DFT results

Nb2V (space group I4/mmm) (on the lattice of VMo2) was studied in DFT (PBEsol) (remark: without LO-TO splitting), where its maximum zone-center phonon frequency (no LO-TO splitting) equals 245 cm-1.
Within r2SCAN meta-GGA, Y2NBi (space group P4/nmm) (+2% biaxial strain in the (110) plane) is found to have a density of states within about 0.2 eV of the Fermi energy of 0.064 states/eV per atom, a strain energy of 10.26 meV atom⁻¹ and an average of the two in-plane principal stresses (tension taken as positive) of 3.339 GPa.
Within HSE06+D3(BJ), PoCl (space group C2/m) (+2.25% biaxial strain in the (001) plane, other dimensions held) (remark: without LO-TO splitting) is found to have a maximum zone-center phonon frequency (no LO-TO splitting) of 271 cm-1.
ordered Ba0.5Sr0.5F (space group R-3m) was studied in DFT-LDA, where its heat of formation equals -3.04 eV/atom.
NaSr2CsCl6 (space group R3) was studied in r2SCAN meta-GGA, where its average electron effective mass equals 0.45 m_e.
Zn2NiSi (space group I4/mmm) was studied in r2SCAN meta-GGA, where its heat of formation equals -0.02 eV/atom.
Within BLYP, ordered Hg0.75Cd0.25Se0.5Te0.5 (space group R3m) (remark: doubtful: it includes the strain energy of another functional's geometry) is found to have a heat of formation of -0.15 eV/atom.
ordered SrIrSn0.5Si0.5 (space group P4mm) was studied in MACE-MPA-0 (machine-learned potential), where its max. Γ phonon freq. (computed cell) equals 295.4 cm-1.
K3Nb2BiO9 (space group P-3m1) was studied in DFT (PBEsol), where its static relative permittivity equals 129.5.
Within r2SCAN meta-GGA, SnLiAs (space group R-3m) (-1% biaxial strain in the (10-10) plane) is found to have a strain energy of 1.094 meV atom⁻¹ and an average of the two in-plane principal stresses (tension taken as positive) of -0.822 GPa.
Ni2PtTi (space group Cmcm) was studied in DFT (PBEsol), where its K_0 equals 232 GPa.
ordered In0.2Al0.8P0.8Sb0.2 (space group R3m) was studied in DFT (PBEsol), where its elastic stiffness coefficient c33 equals 143.4 GPa, its elastic stiffness coefficient c44 equals 32.88 GPa, its isotropic Poisson ratio (VRH) equals 0.279, its empirical-model Hv equals 5.755 GPa, its polycrystalline longitudinal sound velocity equals 6.061 km s⁻¹ and its transverse wave speed c_T in a polycrystalline solid equals 3.356 km s⁻¹.
AuAgBa2O4 (space group C2/m) was studied in DFT-LDA (remark: doubtful: the cell and its end members may not have kept one structure), where its E_mix (ref. BaAuO2 and BaAgO2, both C2/m) equals 54.14 meV atom⁻¹.
MoW2SiC4 (space group P3m1) was studied in r2SCAN+rVV10, where its density of states within about 0.2 eV of the Fermi energy equals 0.458 states/eV per atom.
Within DFT (PBEsol), SnAl2S (space group I-42d) is found to have a direction-averaged hole mass m_h (harmonic mean) of 0.934 m_e, a Hill-averaged shear modulus G_H of 24.85 GPa, a VRH Young's modulus of 64.89 GPa, an elastic stiffness coefficient c11 of 73.86 GPa and an elastic stiffness coefficient c12 of 48.50 GPa.
Within SG4, Ga3AlPN3 (space group Pm) (+1.6% uniaxial strain along [100]) is found to have a strain energy of 2.786 meV atom⁻¹ and an applied uniaxial stress (σ > 0 for tension) of 4.368 GPa.